Relaxed structures from a DFT study of these cases:
- a Si vacancy with added 4 H near the interface of SiO2 on Si(001) (model 2)
- a Si vacancy near the interface of SiO2 on Si(001) (model 2)

They can include metastable forms and reference structures, such as a clean host or a free molecule. Learned potentials proposed many of the starting structures, and made any amorphous part.

A periodic cell (H10O84Si166), relaxed in r2SCAN:
260
Lattice="12.1738 0 0 0 12.1738 0 0.0833 -0.0539 29.9199" pbc="T T T"
H 12.13 8.18 0.056
Si 9.074 6.949 0.205
Si 7.029 10.744 0.536
Si 4.11 5.246 0.666
O 7.856 7.931 0.661
Si 0.938 0.404 0.813
O 8.611 5.573 0.922
H 3.533 1.23 1.11
Si 10.064 3.005 1.087
O 3.864 6.797 1.055
Si 11.169 7.754 1.089
O 2.047 11.419 1.141
Si 4.918 1.758 1.216
Si 0.027 4.095 1.219
Si 10.912 11.64 1.254
Si 7.319 8.84 1.937
O 2.988 9.098 1.884
Si 6.149 0.051 2.209
Si 8.738 4.589 2.227
Si 1.137 2.332 2.293
Si 4.74 3.756 2.367
Si 3.543 7.648 2.413
Si 9.923 1.147 2.478
Si 12.058 6.067 2.462
Si 10.996 9.654 2.463
Si 2.515 10.563 2.454
Si 6.742 4.273 3.529
Si 5.59 7.999 3.504
Si 7.931 0.659 3.632
Si 9.034 9.187 3.618
Si 4.355 11.496 3.612
Si 2.96 3.003 3.676
Si 1.799 6.675 3.703
Si 10.275 5.456 3.817
Si 0.637 10.222 3.827
Si 11.649 1.81 3.87
Si 6.132 6.124 4.894
Si 3.68 1.163 4.973
Si 7.312 2.478 4.984
Si 2.395 4.836 5.047
Si 9.64 7.347 5.041
Si 4.94 9.714 5.013
Si 8.492 10.992 5.016
Si 0.049 12.107 5.128
Si 10.975 3.653 5.154
Si 1.225 8.43 5.167
Si 5.491 1.832 6.345
Si 4.294 5.476 6.307
Si 1.895 0.564 6.415
Si 9.114 3.033 6.421
Si 7.859 6.702 6.403
Si 11.503 7.884 6.429
Si 3.106 9.095 6.403
Si 6.703 10.361 6.404
Si 10.333 11.542 6.402
Si 0.621 4.269 6.481
Si 6.1 0.018 7.736
Si 4.885 3.657 7.717
Si 3.681 7.269 7.742
Si 9.737 1.196 7.764
Si 1.254 2.399 7.769
Si 8.504 4.87 7.763
Si 12.145 6.085 7.814
Si 7.277 8.53 7.764
Si 10.938 9.727 7.773
Si 2.488 10.925 7.773
Si 7.919 0.591 9.119
Si 11.587 1.78 9.114
Si 3.071 3.034 9.118
Si 6.692 4.248 9.125
Si 1.836 6.708 9.118
Si 5.463 7.913 9.13
Si 9.107 9.125 9.116
Si 0.623 10.33 9.104
Si 4.297 11.587 9.119
Si 10.323 5.457 9.152
Si 3.67 1.209 10.51
Si 7.282 2.395 10.482
Si 10.947 3.595 10.469
Si 2.446 4.868 10.458
Si 6.096 6.093 10.477
Si 9.719 7.319 10.473
Si 1.228 8.533 10.494
Si 4.878 9.768 10.473
Si 8.536 10.95 10.49
Si 12.199 12.131 10.499
Si 9.118 2.965 11.822
Si 0.611 4.24 11.791
Si 4.271 5.479 11.825
Si 7.91 6.733 11.842
Si 11.534 7.946 11.828
Si 3.053 9.198 11.84
Si 6.7 10.373 11.831
Si 1.851 0.552 11.877
Si 5.477 1.817 11.901
Si 10.376 11.515 11.869
Si 1.237 2.419 13.148
Si 8.495 4.835 13.092
Si 12.118 6.079 13.092
Si 3.725 7.366 13.107
Si 9.718 1.141 13.22
Si 4.891 3.685 13.237
Si 7.363 8.608 13.206
Si 11 9.73 13.309
Si 6.038 12.123 13.258
Si 2.429 10.922 13.35
Si 1.811 6.78 14.29
Si 10.281 5.434 14.442
Si 11.596 1.794 14.483
Si 3.094 2.878 14.514
Si 5.554 7.936 14.506
Si 7.873 0.506 14.597
Si 6.756 4.29 14.564
Si 9.152 9.191 14.673
Si 4.289 11.432 14.733
Si 0.611 10.306 14.789
H 2.28 5.513 14.868
H 2.667 3.871 15.529
Si 7.368 2.422 15.842
Si 10.885 3.599 15.789
H 3.905 5.509 15.83
Si 9.479 7.16 15.826
Si 6.476 6.246 15.869
Si 12.14 0.121 16.036
Si 3.678 1.153 15.97
Si 1.195 8.273 15.986
Si 4.893 9.547 16.098
Si 8.49 10.975 16.162
H 1.454 5.07 16.328
O 7.98 6.71 16.449
Si 0.34 4.539 17.134
Si 4.441 6.136 17.072
Si 5.548 1.934 17.183
Si 9.293 2.572 17.189
Si 11.464 7.329 17.159
Si 10.091 0.254 17.275
Si 1.779 0.915 17.345
Si 3.259 8.223 17.276
Si 6.757 9.943 17.552
O 11.833 5.876 17.839
O 5.26 3.28 18.049
O 6.067 0.835 18.256
H 2.1 12 18.3
O 11.318 8.341 18.416
Si 1.42 3.017 18.511
O 9.099 3.362 18.642
Si 4.27 4.411 18.638
O 2.842 3.703 18.937
O 3.027 8.519 18.882
Si 6.031 11.598 19.032
Si 7.31 8.363 19.337
O 9.771 10.201 19.336
O 8.866 7.81 19.373
O 6.277 7.099 19.498
Si 10.228 8.68 19.543
Si 10.442 11.67 19.461
O 4.526 11.39 19.618
O 0.549 2.838 19.865
O 12.021 11.653 19.889
O 4.87 4.925 20.054
Si 8.897 3.213 20.247
O 7.063 11.699 20.285
O 7.863 2.006 20.529
Si 2.956 8.32 20.49
Si 5.384 6.34 20.641
H 7.117 9.173 20.561
O 9.637 0.149 20.71
O 2.306 0.015 20.808
O 10.327 2.893 20.928
O 1.46 7.889 20.926
O 10.992 8.594 20.949
O 8.258 4.51 20.987
O 4.084 7.254 20.983
Si 3.646 11.273 20.967
Si 8.09 0.497 21.06
Si 11.895 2.704 21.236
O 3.255 9.73 21.203
Si 0.733 12.069 21.196
Si 12.215 7.859 21.707
O 0.121 1.252 21.825
O 11.753 6.315 21.782
O 6.296 5.968 21.934
O 4.545 11.732 22.221
O 0.121 3.795 22.34
Si 7.344 4.779 22.313
O 0.668 10.916 22.299
H 7.887 0.375 22.505
O 6.599 3.402 22.758
Si 12.021 5.252 22.955
O 0.112 8.574 23.172
O 8.244 5.227 23.59
Si 12.226 10.15 23.563
O 1.162 5.763 23.719
Si 4.592 0.005 23.767
O 4.964 1.57 23.765
O 10.717 10.704 23.786
O 10.816 5.3 24.014
Si 6.121 2.629 24.103
O 3.134 11.899 24.416
Si 9.428 4.782 24.611
O 5.707 11.386 24.612
O 9.55 3.166 24.709
O 7.337 1.833 24.836
O 8.207 10.636 24.762
O 0.97 10.44 24.874
O 3.246 5.199 25.02
O 5.612 6.347 24.957
O 6.328 8.871 24.95
Si 9.732 11.079 25.016
O 5.505 3.735 25.097
O 9.681 0.525 25.209
Si 1.662 5.388 25.193
Si 6.728 10.386 25.341
Si 8.848 1.901 25.43
Si 4.754 5.089 25.505
Si 2.387 10.952 25.486
O 0.98 3.965 25.613
Si 6.055 7.594 25.883
O 3.328 9.694 25.875
O 9.211 5.442 26.077
O 1.29 6.611 26.194
O 10.303 10.17 26.224
O 2.919 2.439 26.565
O 7.39 7.238 26.721
O 0.456 1.543 26.815
Si 1.383 2.897 26.771
O 4.868 7.902 26.937
O 2.144 11.731 26.878
O 8.796 2.221 27.011
O 6.672 10.538 26.972
O 4.739 5.16 27.121
H 3.631 2.642 27.181
Si 8.287 6.016 27.275
Si 3.738 8.99 27.284
O 12.021 8.493 27.49
Si 1.097 7.424 27.584
Si 11.127 9.863 27.569
Si 0.903 0.217 27.668
O 7.315 4.806 27.767
O 2.43 8.292 27.926
O 12.002 11.2 27.852
O 5.434 2.915 28.08
O 1.144 3.68 28.149
Si 5.779 4.506 28.157
O 5.506 0.292 28.262
O 4.419 10.052 28.315
Si 5.835 10.864 28.351
O 9.287 0.142 28.49
Si 8.887 1.713 28.527
O 9.163 6.588 28.518
O 0.923 6.272 28.729
O 10.004 9.774 28.76
Si 5.87 1.671 29.038
O 1.279 0.732 29.161
O 7.465 1.817 29.283
Si 1.315 4.781 29.297
O 9.887 2.639 29.396
O 5.499 5.124 29.615
Si 9.395 11.085 29.58
O 2.888 4.717 29.746

A periodic cell (H10O84Si166, charge +1, net moment 1 μB), relaxed in r2SCAN:
260
Lattice="12.1738 0 0 0 12.1738 0 0.0833 -0.0539 29.9199" pbc="T T T"
H 12.141 8.179 0.063
Si 9.078 6.942 0.2
Si 7.024 10.741 0.528
Si 4.114 5.243 0.663
O 7.865 7.926 0.668
Si 0.938 0.399 0.81
O 8.616 5.567 0.922
H 3.531 1.228 1.117
Si 10.068 2.999 1.083
O 3.872 6.793 1.066
Si 11.172 7.749 1.086
Si 4.918 1.754 1.21
Si 0.031 4.089 1.213
O 2.044 11.413 1.151
Si 10.91 11.636 1.254
Si 7.319 8.84 1.929
O 2.985 9.091 1.902
Si 6.149 0.045 2.205
Si 8.741 4.583 2.224
Si 1.138 2.326 2.291
Si 4.743 3.751 2.364
Si 3.546 7.642 2.418
Si 9.921 1.14 2.478
Si 12.061 6.059 2.458
Si 10.991 9.646 2.461
Si 2.512 10.558 2.46
Si 6.743 4.268 3.527
Si 5.597 7.994 3.515
Si 7.93 0.655 3.632
Si 9.03 9.183 3.626
Si 4.359 11.494 3.616
Si 2.963 2.997 3.672
Si 1.794 6.664 3.71
Si 10.278 5.45 3.818
Si 0.627 10.218 3.835
Si 11.65 1.808 3.868
Si 6.136 6.117 4.896
Si 3.681 1.159 4.974
Si 7.312 2.474 4.984
Si 2.402 4.826 5.048
Si 9.641 7.34 5.039
Si 4.939 9.708 5.015
Si 8.488 10.989 5.019
Si 0.043 12.103 5.131
Si 10.979 3.649 5.155
Si 1.226 8.422 5.167
Si 5.493 1.831 6.345
Si 4.294 5.473 6.31
Si 1.896 0.565 6.414
Si 9.113 3.032 6.42
Si 7.857 6.699 6.409
Si 11.497 7.881 6.434
Si 3.102 9.093 6.41
Si 6.703 10.361 6.411
Si 10.332 11.54 6.41
Si 0.622 4.266 6.483
Si 6.096 0.017 7.74
Si 4.888 3.653 7.717
Si 3.681 7.263 7.744
Si 9.735 1.196 7.765
Si 1.257 2.396 7.771
Si 8.508 4.867 7.763
Si 12.151 6.082 7.814
Si 7.275 8.527 7.767
Si 10.936 9.722 7.777
Si 2.483 10.921 7.774
Si 7.92 0.593 9.121
Si 11.587 1.781 9.114
Si 3.073 3.035 9.118
Si 6.689 4.249 9.126
Si 1.832 6.71 9.123
Si 5.457 7.915 9.134
Si 9.103 9.125 9.123
Si 0.623 10.33 9.109
Si 4.295 11.59 9.121
Si 10.32 5.458 9.153
Si 3.668 1.21 10.51
Si 7.282 2.397 10.48
Si 10.951 3.597 10.466
Si 2.449 4.868 10.457
Si 6.098 6.094 10.476
Si 9.722 7.316 10.476
Si 1.227 8.531 10.499
Si 4.873 9.768 10.476
Si 8.534 10.951 10.493
Si 12.196 12.132 10.497
Si 9.116 2.969 11.821
Si 0.608 4.244 11.791
Si 4.267 5.485 11.825
Si 7.904 6.736 11.844
Si 11.532 7.95 11.832
Si 3.049 9.204 11.844
Si 6.698 10.377 11.832
Si 1.85 0.556 11.877
Si 5.477 1.82 11.901
Si 10.378 11.518 11.87
Si 1.235 2.421 13.145
Si 8.496 4.837 13.091
Si 12.12 6.082 13.094
Si 3.727 7.37 13.11
Si 9.718 1.144 13.217
Si 4.891 3.69 13.232
Si 7.364 8.61 13.208
Si 11 9.733 13.312
Si 6.037 12.127 13.258
Si 2.426 10.928 13.352
Si 1.809 6.787 14.292
Si 10.279 5.437 14.443
Si 11.595 1.8 14.486
Si 3.091 2.882 14.512
Si 5.551 7.944 14.507
Si 7.875 0.51 14.598
Si 6.75 4.295 14.566
Si 9.152 9.197 14.675
Si 4.29 11.437 14.733
Si 0.611 10.312 14.792
H 2.29 5.52 14.86
H 2.66 3.878 15.521
Si 7.37 2.427 15.838
Si 10.881 3.603 15.789
H 3.909 5.517 15.826
Si 9.479 7.164 15.828
Si 6.474 6.251 15.872
Si 12.139 0.126 16.037
Si 3.675 1.157 15.965
Si 1.196 8.279 15.99
Si 4.893 9.554 16.101
Si 8.488 10.977 16.166
H 1.443 5.074 16.307
O 7.979 6.712 16.445
Si 0.341 4.543 17.131
Si 4.437 6.141 17.074
Si 5.547 1.939 17.183
Si 9.29 2.575 17.195
Si 11.464 7.335 17.161
Si 10.092 0.255 17.281
Si 1.78 0.922 17.346
Si 3.26 8.229 17.28
Si 6.756 9.946 17.556
O 11.835 5.881 17.834
O 5.256 3.287 18.039
O 6.068 0.837 18.248
H 2.105 12.005 18.297
O 11.314 8.349 18.412
Si 1.419 3.023 18.511
O 9.096 3.366 18.642
Si 4.269 4.415 18.642
O 2.84 3.708 18.935
O 3.028 8.526 18.881
Si 6.028 11.604 19.034
Si 7.311 8.361 19.342
O 9.763 10.203 19.334
O 8.866 7.808 19.367
O 6.273 7.102 19.497
Si 10.225 8.683 19.545
Si 10.439 11.668 19.47
O 4.523 11.398 19.613
O 0.537 2.839 19.854
O 12.018 11.648 19.889
O 4.873 4.927 20.053
Si 8.894 3.217 20.25
O 7.062 11.702 20.282
O 7.861 2.007 20.523
Si 2.956 8.325 20.492
Si 5.383 6.343 20.645
H 7.122 9.177 20.563
O 9.633 0.15 20.714
O 2.303 0.016 20.798
O 10.324 2.894 20.927
O 1.457 7.899 20.921
O 10.99 8.596 20.948
O 8.254 4.513 20.987
O 4.081 7.254 20.98
Si 3.645 11.279 20.966
Si 8.086 0.501 21.062
Si 11.892 2.705 21.233
O 3.261 9.734 21.202
Si 0.732 12.068 21.196
Si 12.214 7.861 21.707
O 0.119 1.253 21.818
O 11.757 6.316 21.777
O 6.295 5.972 21.936
O 4.543 11.742 22.217
O 0.127 3.797 22.331
Si 7.342 4.781 22.316
O 0.672 10.918 22.301
H 7.878 0.381 22.507
O 6.596 3.403 22.759
Si 12.024 5.252 22.951
O 0.112 8.575 23.171
O 8.244 5.226 23.592
Si 12.227 10.15 23.564
O 1.165 5.761 23.717
Si 4.59 0.008 23.766
O 4.96 1.574 23.77
O 10.719 10.706 23.786
O 10.817 5.296 24.007
Si 6.121 2.63 24.104
O 3.134 11.897 24.415
Si 9.431 4.781 24.609
O 5.707 11.387 24.607
O 9.551 3.165 24.711
O 7.337 1.831 24.833
O 8.208 10.637 24.759
O 6.328 8.872 24.946
O 0.969 10.436 24.876
O 3.248 5.196 25.021
O 5.616 6.347 24.957
Si 9.732 11.08 25.015
O 5.511 3.735 25.103
O 9.682 0.524 25.213
Si 1.664 5.384 25.19
Si 6.728 10.387 25.333
Si 8.848 1.9 25.428
Si 4.757 5.09 25.504
Si 2.388 10.949 25.484
O 0.984 3.96 25.612
Si 6.059 7.596 25.88
O 3.33 9.691 25.873
O 9.218 5.442 26.076
O 1.289 6.604 26.195
O 10.302 10.17 26.225
O 2.918 2.417 26.57
O 7.396 7.241 26.718
O 0.455 1.54 26.819
Si 1.386 2.89 26.768
O 4.875 7.901 26.939
O 2.144 11.724 26.88
O 8.791 2.218 27.012
O 6.672 10.539 26.967
O 4.74 5.16 27.122
H 3.639 2.658 27.162
Si 8.292 6.018 27.268
Si 3.74 8.985 27.28
O 12.022 8.49 27.493
Si 1.099 7.421 27.58
Si 11.129 9.86 27.565
Si 0.904 0.211 27.666
O 7.32 4.81 27.768
O 2.433 8.286 27.925
O 12.001 11.197 27.859
O 5.442 2.917 28.08
O 1.152 3.677 28.148
Si 5.784 4.51 28.153
O 5.504 0.291 28.26
O 4.418 10.05 28.315
Si 5.83 10.864 28.339
O 9.289 0.137 28.492
Si 8.886 1.708 28.524
O 9.167 6.588 28.516
O 0.923 6.272 28.732
O 10.007 9.767 28.762
Si 5.873 1.67 29.032
O 1.281 0.725 29.163
O 7.467 1.808 29.289
Si 1.318 4.781 29.29
O 9.888 2.631 29.397
O 5.502 5.123 29.615
Si 9.395 11.078 29.574
O 2.887 4.718 29.755

A periodic cell (H10O84Si166, charge +1, net moment 1 μB), relaxed in r2SCAN:
260
Lattice="12.1738 0 0 0 12.1738 0 0.0833 -0.0539 29.9199" pbc="T T T"
H 12.108 8.188 0.052
Si 9.054 6.959 0.215
Si 7.022 10.758 0.541
Si 4.085 5.255 0.66
O 7.838 7.945 0.665
Si 0.925 0.419 0.811
O 8.585 5.587 0.935
H 3.522 1.237 1.113
Si 10.048 3.018 1.095
O 3.839 6.805 1.053
Si 11.151 7.766 1.09
O 2.034 11.434 1.139
Si 4.907 1.768 1.213
Si 0.008 4.108 1.221
Si 10.899 11.655 1.253
Si 7.302 8.854 1.94
O 2.972 9.111 1.883
Si 6.139 0.063 2.211
Si 8.718 4.599 2.235
Si 1.121 2.345 2.294
Si 4.724 3.767 2.362
Si 3.524 7.659 2.408
Si 2.501 10.576 2.45
Si 9.909 1.158 2.482
Si 12.041 6.08 2.462
Si 10.98 9.667 2.462
Si 6.721 4.281 3.532
Si 5.572 8.009 3.501
Si 7.918 0.671 3.636
Si 9.018 9.201 3.62
Si 4.341 11.508 3.61
Si 2.945 3.014 3.673
Si 1.781 6.689 3.701
Si 10.259 5.471 3.819
Si 0.622 10.236 3.823
Si 11.635 1.823 3.873
Si 6.113 6.135 4.891
Si 3.663 1.174 4.97
Si 7.292 2.487 4.989
Si 2.378 4.848 5.042
Si 9.623 7.362 5.041
Si 4.922 9.724 5.01
Si 8.477 11.005 5.019
Si 0.035 12.118 5.127
Si 10.957 3.667 5.154
Si 1.206 8.444 5.163
Si 5.47 1.837 6.348
Si 4.274 5.489 6.301
Si 1.882 0.575 6.415
Si 9.095 3.049 6.421
Si 7.838 6.714 6.398
Si 11.486 7.9 6.427
Si 3.086 9.109 6.399
Si 6.685 10.37 6.402
Si 10.322 11.554 6.402
Si 0.605 4.284 6.478
Si 6.073 0.019 7.741
Si 4.865 3.67 7.709
Si 3.658 7.282 7.734
Si 9.724 1.211 7.757
Si 1.238 2.413 7.763
Si 8.483 4.887 7.762
Si 12.128 6.102 7.81
Si 7.257 8.538 7.762
Si 10.925 9.74 7.776
Si 2.471 10.935 7.775
Si 7.903 0.6 9.101
Si 11.573 1.797 9.109
Si 3.054 3.05 9.111
Si 6.666 4.266 9.12
Si 10.306 5.472 9.148
Si 1.817 6.727 9.115
Si 5.436 7.929 9.123
Si 9.091 9.129 9.109
Si 0.61 10.343 9.111
Si 4.271 11.585 9.137
Si 2.428 4.886 10.449
Si 3.647 1.228 10.506
Si 7.265 2.404 10.456
Si 10.935 3.614 10.462
Si 6.062 6.115 10.469
Si 9.711 7.33 10.475
Si 1.216 8.545 10.506
Si 4.843 9.756 10.498
Si 8.51 10.957 10.469
Si 12.181 12.151 10.496
Si 9.1 2.966 11.794
Si 0.598 4.268 11.787
Si 4.24 5.504 11.825
Si 7.882 6.754 11.819
Si 11.529 7.953 11.841
Si 6.68 10.386 11.82
Si 10.349 11.511 11.843
Si 1.833 0.582 11.88
Si 5.463 1.83 11.88
Si 3.024 9.181 11.893
Si 8.469 4.845 13.04
Si 12.132 6.095 13.119
Si 9.677 1.126 13.184
Si 1.218 2.461 13.153
Si 4.878 3.706 13.206
Si 3.675 7.334 13.191
Si 7.367 8.631 13.192
Si 6.008 12.14 13.239
Si 10.991 9.749 13.303
Si 2.412 10.961 13.354
Si 11.547 1.794 14.431
Si 10.245 5.457 14.385
Si 1.754 6.8 14.438
Si 3.08 2.958 14.48
Si 6.742 4.314 14.523
Si 5.553 7.986 14.492
Si 7.836 0.501 14.579
Si 9.159 9.199 14.675
Si 4.261 11.502 14.737
Si 0.589 10.372 14.782
H 2.09 5.589 15.218
Si 10.645 3.539 15.676
Si 7.271 2.424 15.797
Si 6.541 6.292 15.801
Si 9.521 7.162 15.814
H 3.933 5.424 15.892
Si 12.081 0.159 16.016
Si 3.626 1.252 15.976
H 1.472 3.998 16.053
Si 1.17 8.413 16.056
Si 4.883 9.598 16.094
Si 8.467 10.975 16.151
O 8.021 6.722 16.449
Si 0.229 4.2 16.92
Si 4.544 6.23 17.006
Si 11.551 7.213 17.134
Si 5.515 1.937 17.202
Si 9.149 2.539 17.161
Si 10.035 0.278 17.255
Si 1.763 0.825 17.349
O 0.153 5.776 17.323
Si 3.269 8.277 17.294
H 2.6 4.292 17.398
Si 6.742 9.944 17.546
O 6.085 0.826 18.232
O 5.26 3.234 18.184
H 2.137 11.879 18.244
O 2.76 3.98 18.32
Si 1.299 2.884 18.491
O 8.948 3.362 18.588
Si 4.424 4.54 18.551
O 11.229 7.577 18.682
O 3.09 8.484 18.919
O 10.329 10.014 18.866
Si 6.035 11.595 19.024
Si 10.591 11.549 19.328
Si 7.196 8.401 19.39
O 6.262 7.041 19.491
O 8.776 8.015 19.577
Si 10.303 8.556 19.552
O 4.534 11.409 19.617
O 12.141 11.769 19.805
O 0.995 3.019 20.065
O 4.684 4.964 20.072
Si 9.016 3.138 20.196
O 7.067 11.671 20.271
O 10.579 2.879 20.541
Si 2.983 8.334 20.535
O 8.163 1.836 20.586
H 6.789 9.183 20.58
O 9.679 11.867 20.633
Si 5.367 6.331 20.67
O 2.363 0.061 20.839
O 8.393 4.381 21.032
O 1.484 7.899 20.95
O 11.032 8.698 20.977
Si 3.686 11.295 20.99
Si 8.229 0.292 21.053
O 4.13 7.298 21.07
Si 12.035 2.77 21.218
O 3.257 9.761 21.214
Si 0.781 12.109 21.18
Si 12.233 7.91 21.733
O 0.173 1.301 21.796
O 11.73 6.375 21.803
O 6.34 5.854 21.867
O 4.603 11.728 22.234
Si 7.401 4.69 22.299
O 0.638 10.945 22.257
O 12.16 3.838 22.389
H 8.05 0.158 22.497
O 6.637 3.32 22.714
Si 11.977 5.318 22.99
O 0.148 8.618 23.193
O 8.236 5.189 23.593
Si 12.225 10.2 23.556
O 1.153 5.782 23.718
Si 4.614 0.005 23.786
O 4.973 1.571 23.782
O 10.711 10.733 23.773
Si 6.146 2.617 24.097
O 10.787 5.388 24.058
O 3.146 11.906 24.404
Si 9.421 4.793 24.639
O 5.718 11.395 24.646
O 9.584 3.178 24.714
O 7.366 1.837 24.834
O 8.215 10.655 24.777
O 5.598 6.371 24.932
O 0.964 10.515 24.858
O 5.545 3.767 25.044
O 3.25 5.186 24.98
O 6.34 8.881 24.958
Si 9.741 11.095 25.022
O 9.705 0.539 25.217
Si 1.671 5.394 25.188
Si 8.874 1.915 25.438
Si 6.742 10.391 25.365
Si 4.759 5.097 25.474
Si 2.387 10.983 25.489
O 0.974 3.977 25.601
Si 6.041 7.603 25.882
O 3.301 9.707 25.877
O 9.179 5.439 26.098
O 1.316 6.616 26.195
O 10.322 10.176 26.214
O 2.912 2.476 26.553
O 7.361 7.231 26.734
O 0.447 1.555 26.808
Si 1.371 2.912 26.766
O 4.845 7.909 26.923
O 2.154 11.767 26.878
O 8.809 2.242 27.014
O 6.686 10.535 26.994
O 4.739 5.158 27.089
H 3.611 2.63 27.199
Si 8.26 6.016 27.297
Si 3.724 9.001 27.284
O 12.019 8.497 27.481
Si 1.096 7.43 27.584
Si 11.133 9.87 27.567
Si 0.901 0.234 27.667
O 7.298 4.799 27.785
O 12.013 11.205 27.849
O 2.422 8.303 27.937
O 5.408 2.917 28.075
O 1.12 3.693 28.142
Si 5.755 4.508 28.149
O 5.499 0.295 28.259
O 4.415 10.059 28.311
Si 5.83 10.869 28.361
O 9.279 0.155 28.486
Si 8.88 1.726 28.529
O 9.142 6.595 28.53
O 0.907 6.28 28.727
O 10.004 9.789 28.753
Si 5.857 1.677 29.033
O 1.267 0.753 29.161
O 7.452 1.832 29.272
Si 1.292 4.789 29.295
O 9.874 2.65 29.406
O 5.465 5.137 29.599
Si 9.388 11.096 29.574
O 2.863 4.719 29.747
